Computed values

When the gas-phase ion-pair formation e⁻ + CuMe2 → CuMe⁺ + CH3⁻ + e⁻ is calculated with PBE0-D3(BJ)//ωB97X-D3(BJ) (remark: not checked against measurements), the thermochemical threshold energy at 0 K is 9.90 eV.

We ran CCSD(T)//ωB97X-D3(BJ) on dissociative attachment (e + CN → N + C⁻, gas phase) (parent molecule: cyano radical) (remark: not checked against measurements) and found that its thermochemical threshold energy at 0 K is 6.30 eV.

When the gas-phase dissociative ionization e⁻ + InMe2(NMe2) → InMe(NMe2) + CH3⁺ + 2 e⁻ is calculated with CCSD(T)//ωB97X-D3(BJ) (remark: not checked against measurements), the thermochemical threshold energy at 0 K is 12.55 eV.

When dissociative ionization of gaseous NbF4(NCO) into NbF3(NCO) + F⁺ + 2 e⁻ by electron impact is calculated with B2GP-PLYP-D3(BJ)//ωB97X-D3(BJ) (remark: not checked against measurements), the thermochemical threshold energy at 0 K is 22.58 eV.

When the gas-phase ion-pair formation e⁻ + CHF2I → CF2I⁺ + H⁻ + e⁻ is calculated with B2GP-PLYP-D3(BJ)//ωB97X-D3(BJ) (remark: not checked against measurements), the thermochemical threshold energy at 0 K is 11.66 eV.

We ran PBE0-D3(BJ)//ωB97X-D3(BJ) on the gas-phase dissociative electron attachment e⁻ + PH(iPr) → PH⁻ + iPr (remark: not checked against measurements) and found that its thermochemical threshold energy at 0 K is 1.64 eV.

When gas-phase negative ion formation via e⁻ + RuClBr → RuCl + Br⁻ is calculated with PBE0-D3(BJ)//ωB97X-D3(BJ) (remark: not checked against measurements), the thermochemical threshold energy at 0 K is 0.20 eV.

When the gas-phase dissociative ionization e⁻ + CuCp(PH3) → Cu(PH3) + Cp⁺ + 2 e⁻ is calculated with ωB97M-V//ωB97X-D3(BJ) (remark: not checked against measurements), the thermochemical threshold energy at 0 K is 11.93 eV.